Simulation summary

[optB88-vdW//rev-vdW-DF2] reaction Mo(CO)* → Mo* + CO* on Si-terminated Mo₅Si₃(110) (remark: this method puts whole depositions too far uphill): reaction energy with each species adsorbed separately = 0.74 eV
[transition-state theory on rev-vdW-DF2//r2SCAN+rVV10] amorphous SiO₂ surface bearing 4.1 OH groups per nm², reaction O-H* + Ru(EtCp)2 → O-Ru(EtCp)* + EtCpH (Ru(EtCp)2 = bis(ethylcyclopentadienyl)ruthenium) at a full inhibitor layer of hexamethyldisilazane (bound by SiMe3(NHSiMe3) + H* → SiC3H9* + SiC3H11N; 2.8 per nm²), less one molecule per cell,, 1.45 nm² periodic slab, gas held at 10 Pa (remark: not checked against measurements; one patch of a glass that a learned potential made; the slab has a lower form; with estimated vibrations): lg(r_net / s⁻¹) per site, competing pathways excluded, T = 150 °C = -23.8, lg(r_net / s⁻¹) per site, competing pathways excluded, T = 250 °C = -19.9, lg(r_net / s⁻¹) per site, competing pathways excluded, T = 350 °C = -17.2
[r2SCAN+rVV10] amorphous-phase La₂Si₂O₇, reaction Si-O + H2O → Si-OH + H-O of one molecule with one Si-O bond, at one 1.64 Å bond picked as typical, with the attacked Si bonded to 4 O, and the leaving O to 1 Si and 2 La at angles of 95° and 118° to the bond, before the molecule comes (remark: a learned potential made the glass): net atomic charge on the attacked Si (Bader) = 3.22 e, net atomic charge of the leaving O from Bader analysis = -1.51 e
[r2SCAN with half a core hole] amorphous InGaZnO_x (In/Ga/Zn molar ratio 2/1/2), O atom (neighbours In at 2.11 Å (which has 5 O), In at 2.18 Å (6 O), In at 2.18 Å (6 O), In at 2.46 Å (6 O)), pristine, quenched model 2, 1 eV broadening, energies calibrated against the measured ZnO peak (remark: not checked against measurements; a learned potential made the glass): O K-edge XAS peak cross-section (1st of 3 peaks) = 1.38 Mb, O K-edge XANES peak height (absolute cross section, 2nd of 3 peaks) = 0.94 Mb, σ_peak (O K-edge XAS, peak 3 of 3) = 0.82 Mb
[binary-encounter-Bethe (BEB) theory on Hartree-Fock orbitals with an ωB97M-V threshold] gaseous Ir(OH), name: hydroxoiridium (remark: not checked against measurements; its ionization threshold is unsure; Hartree-Fock's electronic state may differ from DFT's): total cross section for ionization by electron impact at 10 eV = 0.165 Å², total cross section for ionization by electron impact at 12 eV = 0.691 Å², total cross section for ionization by electron impact at 15 eV = 1.79 Å², total cross section for ionization by electron impact at 20 eV = 3.59 Å², total cross section for ionization by electron impact at 30 eV = 5.92 Å², total cross section for ionization by electron impact at 50 eV = 7.73 Å²
[harmonic transition-state theory on RPBE//rev-vdW-DF2] the reaction SiBr3Cl* → SiBr3* + Cl* on Si-terminated TaSi2(10-12) (remark: only an estimate, as no saddle converged): log10(k_rev/s⁻¹) at 300 °C, per site at unit coverages = -2.2, log10 γ at 300 °C, γ = reaction probability per gas-surface collision = -15.9
[r2SCAN+rVV10] a 4-atom Rh cluster on Cu(111), lowest flat-lying form: shortest Rh-Rh internuclear distance in the cluster = 2.45 Å, d_min to surface Cu = 2.48 Å, total Bader charge of the cluster = -0.39 e, μ_spin(cluster), Hirshfeld = 4.8 μ_B, E_adh, frozen free-cluster reference (positive = bound) = 9.13 eV
[RPBE//rev-vdW-DF2] Al(CH₃)₃Br_ads + MoO₂Br_ads → Al(CH₃)₂Br_ads + MoO₂(CH₃)Br_ads over Mo(111) (remark: this method puts whole depositions too far uphill): reaction energy with each species adsorbed separately = -1.03 eV
[PBEsol + dilute-defect thermodynamics] AlCu in C2/m, Cu antisite on the Al site, Al site, Wyckoff position 2d, β = 125° (remark: not checked against measurements): effective energy of formation of the defect at low temperature, stoichiometric crystal = 0.42 eV
[DD-r2SCAN] β-Si3N4 in P63/m, P on Si's site next to interstitial H, net spin 0 μB at charge 0 and 1 μB at charge -1 (remark: it has rearranged away from the named sites; one charge is never the lowest (negative U); such values missed their lab check): Franck–Condon relaxation energy in charge state 0 after a vertical transition from charge state -1 = 2.16 eV, Huang-Rhys parameter for charge state 0, from the relaxed geometry of charge state -1 = 31, effective vibrational quantum ħΩ at charge 0 along the generalized coordinate Q between charge states 0 and -1 = 66 meV, Franck–Condon relaxation energy in charge state -1 after a vertical transition from charge state 0 = 1.85 eV, Huang-Rhys parameter for charge state -1, from the relaxed geometry of charge state 0 = 46, effective vibrational quantum ħΩ at charge -1 along the generalized coordinate Q between charge states 0 and -1 = 37 meV
[PBEsol (partly with r2SCAN force constants) + T-matrix and Boltzmann transport] bixbyite In2O3 in Ia-3, Na on In's site, C2-symmetric In site, neutral (remark: the same calculation in r2SCAN missed its lab check): number density of defects degrading the 300 K lattice thermal conductivity by 10% = 3.8e+19 per cm³, number density of defects degrading the 300 K lattice thermal conductivity by 50% = 6.4e+20 per cm³
[r2SCAN-D4/SMD//B3LYP-D4] H₃PO₄-mediated Si–N bond cleavage in the Si(NH₂)F₂-NH₂ cluster model of SiN_x in water, 3 additional explicit H₂O, etchant at 1 mol L⁻¹, associative reaction path (remark: this method missed its lab check; the change with temperature is unreliable; ωB97M-V's Si-N barriers are far below those from measured etch rates): log10 of the per-bond transition state theory rate in s⁻¹ at 80 °C in 1 M etchant = 4.6, log10 of the per-bond transition state theory rate in s⁻¹ at 160 °C in 1 M etchant = 6.4